crystal & system & functional & remark & total atomic charge from Bader analysis of the atoms that came from the gas, at the TS [e] \\
\hline
bare HfO2(-111) in the monoclinic phase & reaction GaMe3 → GaMe2* + Me* (dissociative adsorption), 1.31 nm² surface cell & r2SCAN+rVV10 & the saddle may be that of another motion; charges from the smooth valence density & 0.11 \\